DFT results

ThPd₂Si₂ (thorium palladium silicide) [I4/mmm, tetragonal], (112)-oriented surface by PBEsol -> γ_surf 1.64 J m⁻²
BiBaPo₈ [I4mm, tetragonal] by r2SCAN+rVV10 -> theoretical band gap 0.00 eV